Calculated properties

According to DFT-LDA, a two-dimensional (2D) nanosheet of MoTlOCl4 [C2, No. 5] (N = 2 layers) (remark: doubtful) has a net magnetization of 0.1 μ_B/atom.
According to DFT (r2SCAN), neutral V_Sn (site 2 of 3) in AuSn4Sb3 [Pmn21, No. 31] (calculated in a cell of 32 atoms) (remark: doubtful: a label or description may not fit the structure that was computed) has an electronic density of states near the Fermi level (within about 0.4 eV) of 0.337 states/eV per atom.
According to DFT (PBEsol), Mo_Co in HfCo2 [Fd-3m, No. 227] (substituted fraction x = 1/16) has an electronic density of states near the Fermi level (within about 0.4 eV) of 1.246 states/eV per atom.
At the DFT (PBEsol) level, the (100) surface of BaYNO [Pca21] (10.7 Å film) shows a valence band maximum below the vacuum level of 2.7 eV.
According to DFT (PBEsol), the (100) surface plane of gallium diiodide (GaI2) [C2, No. 5] (8.2 Å thick film) has a surface energy σ of 0.1 J m⁻².
According to DFT (PBEsol), K3Sb2 [C2/c, No. 15] (remark: without LO-TO splitting) has an ω_max(Γ) of 178 cm⁻¹.
At the WC level, a (001)-oriented KScTi2O6 surface [C2/c, No. 15] (5.9 Å thick film) shows a valence band maximum below the vacuum level of 5.6 eV.
According to hybrid DFT (HSE06), a (110)-oriented MoRhPt surface [I4mm, No. 107] (9.7 Å thick film) has an electronic density of states near the Fermi level (within about 0.2 eV) of 0.823 states/eV per atom.
According to hybrid DFT (HSE06), neutral V_C in Ge3Si2C [P3m1, No. 156] (calculated in a cell of 24 atoms) has an electronic density of states near the Fermi level (within about 0.4 eV) of 0.133 states/eV per atom.
According to PET-OMat-S (machine-learned potential), LaAg3Sb2 [P-3m1, No. 164] has a c11 of 118.0 GPa, a c12 of 53.63 GPa, a c13 of 37.83 GPa, a c33 of 85.49 GPa and a c44 of 7.38 GPa.
At the hybrid DFT (HSE06) level, Se_Sb (next to 1 Ga and 3 In) in In2Ga6As5Sb3 [P3m1, No. 156] (substituted fraction x = 1/9) shows a calculated occupied-unoccupied gap of 0.000 eV.
At the PBEsol+D3 level, Si_Al (site 1 of 2) in GaAl5P6 [P31m, No. 157] (substituted fraction x = 1/15) shows a calculated max. energy gap near EF of 1.526 eV and a calculated occupied-unoccupied gap of 0.000 eV.